According to r2SCAN, Sc6B8NF [R3m] has a density of 3.81 g/cm^3, a decomposition energy ΔE_d (compound minus competing phases) of 41 meV atom⁻¹, an E_coh of 6.23 eV atom⁻¹ and an electronic density of states at the Fermi level N(E_F) of 0.28 per eV per atom.
At the optB88-vdW level, TeSeO₄ [P2₁] shows a density of 5.12 g/cm^3 and a decomposition energy ΔE_d (compound minus competing phases) of 13 meV atom⁻¹. When TeSeO4 (Cc) is measured, the density is 4.927 g/cm³ (X-ray diffraction).